DFT results

The etch step (*CH2)SiF2(CH3) + HCl(g) → *CH3 + SiClF2(CH3)(g) (HCl breaking the last Si-C back bond) on OH-terminated SiO2(101) (α-cristobalite, single silanols, 4.9 OH nm⁻²) (simulation cell of 1.63 nm²) was studied in HSE06-D3(BJ)//r2SCAN+rVV10 with a ωB97M-V cluster correction (remark: r2SCAN+rVV10 missed its lab check on barriers), where its intrinsic activation barrier (referenced to the adsorbed reactants) equals 1.92 eV, its energy of the transition state with respect to the infinitely separated reactants equals 1.47 eV and its reverse barrier from the adsorbed products equals 2.47 eV.
The reaction SiH3CH3(g) → SiH2CH3* + H* (dissociative adsorption) at the two atoms of one dimer (bare Si and bare Si) on otherwise H-terminated Si(001)-(2×1) (A = 2.36 nm² per surface cell) was studied in HSE06-D3(BJ)//r2SCAN+rVV10 with a CCSD(T) cluster correction (remark: r2SCAN+rVV10 missed its lab check on barriers), where its transition-state energy relative to the adsorbed state equals 0.32 eV, its E_TS − E(separated reactants) equals -0.09 eV and its energy barrier of the reverse step equals 2.32 eV.